compound  symmetry  case  experimental value  method  remark  result
BaAl2HfO6  P4/mmm  -  -  MACE-MPA-0+D3(BJ) (machine-learned potential)  -  enthalpy of formation -3.08 eV/atom
AgSeVO5  Pbcm  +1.5% biaxial strain in (100), no Poisson relaxation  -  PBEsol  doubtful  effective mass of electrons 0.88 m_e
NaSbTe2  R-3m  -  -  PET-OMat-S (machine-learned potential)  -  volume per atom 32.4 A^3/atom
FeSb (iron monoantimonide)  P63/mmc  -  -  PBE  -  mean density of states in a window of roughly ±0.2 eV centred on EF 0.982 states/eV per atom; mean Fermi speed 2.925 10⁵ m/s; spin polarization around the Fermi energy -44.96 %; largest atomic spin magnetic moment 1.415 Bohr magnetons; orientationally averaged unscreened plasma frequency 4.715 eV; basal-plane Drude plasma energy ħω_p 5.008 eV
SnGeO4  Cmmm  under uniaxial strain of -1.5% in the [001] direction  -  PBE  -  lowest ω_opt(Γ) (< 0 if imaginary) 38.26 1/cm
La3FeAl2O9  P4/mmm  (001) in-plane biaxial strain of +1.6%  -  PBEsol  -  a 3.833 angstrom; cell length c 11.26 angstrom; ρ_calc 6.730 g/cm3; average nearest-neighbor distance 2.049 angstrom; minimum first-shell coordination distance d_min of Al 1.856 angstrom; longest center-to-vertex distance in the Al coordination polyhedron 1.917 angstrom
trigonal Se  P3221  +1.6% biaxial strain in the (0001) plane, other dimensions held  unstrained Se (gray, helical chains, P3121): band gap = 1.84 eV  LDA (VWN)  -  calculated band gap 0.44 eV
Nd2CuO4 (neodymium cuprate)  I4/mmm  -  a = 3.941, c = 12.163 Å (Nd2CuO4 type (T')), density = 7.3 g/cm³ (tetragonal)  PBE  -  a 3.768 angstrom; cell length c 12.86 angstrom; ρ_calc 7.568 g/cm3; average nearest-neighbor distance 2.080 angstrom
GaBN2  R3m  pressurized to 10 GPa  -  HSE06@PBE  -  calculated band gap 4.15 eV
In3Ga2Sb4As  R3m  -  -  PBE  -  enthalpy of formation -0.12 eV/atom
Ge2SSe  P21/c  -  -  rVV10  -  volume per atom 23.7 A^3/atom
HfPtSiP  P4/nmm  -  -  PBE  -  mean density of states in a window of roughly ±0.2 eV centred on EF 0.424 states/eV per atom
WMoTe4  -  freestanding sheet, strained +2.4% along both in-plane axes  -  PBE  -  average nearest-neighbor distance 2.756 angstrom; thickness t measured between outermost atomic centres 3.564 angstrom; minimum first-shell coordination distance d_min of Te 2.754 angstrom; longest center-to-vertex distance in the Te coordination polyhedron 2.759 angstrom
Ga2NP  Cm  under uniaxial strain of +1% in the [100] direction  -  PBEsol  -  a 18.37 angstrom; lattice constant b 3.490 angstrom; cell length c 5.759 angstrom; ρ_calc 4.976 g/cm3; average nearest-neighbor distance 2.061 angstrom; minimum first-shell coordination distance d_min of P 2.276 angstrom
1T-tin(IV) selenide  P-3m1  -  a = 3.811 Å (CdI2 type (C6)), density = 6.01 g/cm³ (trigonal)  PBE+D3(BJ)  -  a 3.842 angstrom; cell length c 6.009 angstrom; ρ_calc 5.982 g/cm3; average nearest-neighbor distance 2.731 angstrom; minimum first-shell coordination distance d_min of Se 2.731 angstrom; longest center-to-vertex distance in the Se coordination polyhedron 2.731 angstrom
Mg2CdZnS4  Cm  -  -  PBE  -  effective mass of electrons 0.21 m_e